α-cristobalite SiO$_{2}$(101) at a surface fluorine density of 4.9 nm⁻², etch step (*O)2SiF2 + Cl(g) → (*O)SiClF2 + *O• (Cl• breaking the Si-O back bond, from the Si side; once the site has reacted with 1 HF), simulation cell with a 1.63 nm² cross-section parallel to the surface by transition-state theory on HSE06-D3(BJ)//r2SCAN+rVV10 with a ωB97M-V cluster correction (remark: r2SCAN+rVV10 missed its lab check on barriers; semilocal DFT tends to lower or remove radicals' barriers) -> base-10 logarithm of the forward rate constant in s⁻¹ at 25 °C, with the adsorbed state as the initial state -17.4, base-10 logarithm of the forward rate constant in s⁻¹ at 250 °C, with the adsorbed state as the initial state -4.6